Simulation summary

compound	symmetry	system	functional	enthalpy of solution of P [eV]	solution energy of P referenced to its chemical potential at saturation [eV]	volume change per P solute atom [Å3]	solution enthalpy difference (at saturation minus from the element) [eV]
ordered NiGe0.25Si1.75	P-43m, no. 215	dilute P impurity	DFT (PBEsol)	0.05	0.29	-1.8	0.24